Compound & System & Method & Remark & Initial-state ΔBE(O 1s) vs. the O mean in the defect-free film [eV] & Initial-state O 1s core-level binding energy shift relative to the same atom in the defect-free structure [eV] \\
\hline
reduced-density amorphous InGaZnO$_4$ (ρ = 5.53 g cm⁻³) & O atom (bonded to 1 In, 1 Ga and 2 Zn; 2.69 Å from the defect) at an O vacancy (charge +2; the missing O was bonded to 1 In, 1 Ga and 1 Zn; nearest metals Ga at 1.8 Å, Zn at 1.8 Å, In at 2.2 Å, Zn at 2.8 Å and Zn at 3.3 Å) & r2SCAN & not checked against measurements; a learned potential made the glass; without the cell's charged background, about 0.2 eV higher per unit of positive charge; with the core hole its sign may differ & 0.12 & 0.15 \\
amorphous oxide of In and Zn in the atomic ratio 1:3 & O atom (bonded to 4 Zn; 3.42 Å from the defect) at an O vacancy holding one H (charge +1; as H on metal; the missing O was bonded to 1 In and 3 Zn; nearest metals Zn at 1.9 Å, In at 2.1 Å, Zn at 2.3 Å, Zn at 2.8 Å and Zn at 3.2 Å) & r2SCAN & not checked against measurements; a learned potential made the glass; without the cell's charged background, about 0.2 eV higher per unit of positive charge; with the core hole its sign may differ & 0.17 & 0.25 \\
amorphous InGaZnO_x (In/Ga/Zn molar ratio 1/2/1) & O atom (bonded to 1 In, 1 Ga and 1 Zn; 3.81 Å from the defect) at an O vacancy holding one H (charge +1; as H on metal; the missing O was bonded to 1 In and 2 Ga; nearest metals Ga at 1.8 Å, In at 1.9 Å, Ga at 2.2 Å, Ga at 3.6 Å and Ga at 3.7 Å) & r2SCAN & not checked against measurements; a learned potential made the glass; includes a lasting rearrangement of the glass; without the cell's charged background, about 0.2 eV higher per unit of positive charge; with the core hole its sign may differ & -0.81 & -0.17 \\
amorphous In-Ga-Zn oxide (In:Ga:Zn = 1:3:2) & O atom (bonded to 1 In, 2 Ga and 1 Zn; 3.95 Å from the defect) at interstitial H (charge -1; as a hydroxyl; nearest metals Zn at 2.4 Å, In at 2.7 Å, In at 2.8 Å, Ga at 2.8 Å and Ga at 3.0 Å) & r2SCAN & not checked against measurements; a learned potential made the glass; it may ionize in a larger cell; metals trap two of the electrons, and in HSE06 such forms are almost never as stable as charge +1; without the cell's charged background, about 0.2 eV higher per unit of positive charge; with the core hole its sign may differ & 0.03 & -0.04 \\